hydroxylated β-Ga2O3(010), with 5.8 terminal OH and 5.8 bridging OH per nm², reaction O-GaMe2* + N2O → O-GaMe(OMe)* + N2 (oxidant's insertion; following O-H* + GaMe3 → O-GaMe2* + CH4; the grafted Ga is bonded to one O and one OH of the surface), 1.37 nm² cell
functional: r2SCAN+rVV10
transition-state Bader charge of the reacting Ga atom: 1.66 e
transition-state Bader charge of the reacting C atom: -0.27 e
transition-state Bader charge of the reacting N atom: 0.07 e
transition-state Bader charge of the reacting O atom: -0.56 e

otherwise H-terminated GaN(0001), reaction NH2* + H* → NH3(g) (recombinative desorption) at two neighbouring top atoms (In-NH2 and Ga-H), three-quarters of the surface atoms H-terminated, A = 1.05 nm² per cell
functional: r2SCAN+rVV10
remark: the surface rearranged as it relaxed
transition-state Bader charge of the reacting Ga atom: 1.08 e
transition-state Bader charge of the reacting In atom: 1.50 e
transition-state Bader charge of the reacting H atom: 0.03 e
transition-state Bader charge of the reacting N atom: -1.22 e